Compound & Space group & System & Functional & Remark & Density of states within about 0.4 eV of the Fermi level [states/eV per atom] \\
\hline
Zr5P2Se4 & C2/m & Pb substituting for Zr (site 1 of 3), 1 in 15 & mBEEF & - & 0.416 \\
Au$_4$PdY & R3m & Pt at the Pd position (PtPd), 25% Pt & r2SCAN meta-GGA & - & 0.403 \\
MoHfAs & P31m & Ga at the As position (GaAs) (9-fold site), 1 in 9 & GGA-PBEsol & - & 0.580 \\
copper germanium selenide (Cu$_2$GeSe$_3$) & P31m & neutral Ge vacancy defect (VGe), 36-atom cell & r2SCAN meta-GGA & - & 0.415 \\
Ir$_3$ZrMg$_2$ & P2/m & Hf at the Zr position (HfZr), 1 in 8 & r2SCAN+SOC & - & 0.307 \\
Zr$_4$P$_3$S & R-3m & Hf at the Zr position (HfZr) (next to 6 P), 1 in 16 & r2SCAN+SOC & doubtful: the cells may differ in a second way, such as a distortion that only some of them made, so their differences needn't come from the stated change & 0.411 \\
Ti2NbIn & P4/mmm & neutral In-on-Nb antisite, 32-atom cell & rev-vdW-DF2 & - & 1.011 \\
TaZr$_5$Ge$_4$ & P4/m & Si at the Ge position (SiGe), 1 in 12 & r2SCAN meta-GGA & - & 0.596 \\
Al$_6$VTa & P4/mmm & - & GGA-PBEsol & - & 0.245 \\
TaPd3 & P63/mmc & - & DFT-LDA & - & 0.431 \\
V12Ga3Sn & Pmmm & neutral V-on-Ga antisite (site 2 of 2), 32-atom cell & MS-B86bl & - & 1.228 \\
Ca9Bi3N2 & P-3m1 & - & HSE06 hybrid DFT & - & 0.305 \\
Cr3Si-type PtMo$_3$ & - & Al at the Pt position (AlPt), 1 in 8 & WC & - & 0.940 \\
Pt$_2$Ca$_2$Ge & Fdd2 & - & HSE12 & - & 0.269 \\
AlCuBaSi$_2$ & I-4m2 & Sn at the Si position (SnSi), 1 in 10 & HSE12 & - & 0.163 \\
BiPd$_4$La$_2$Sb$_3$ & P-4m2 & neutral Pd-on-Sb antisite defect (PdSb) (5-fold site), 30-atom cell & optPBE-vdW & - & 0.505 \\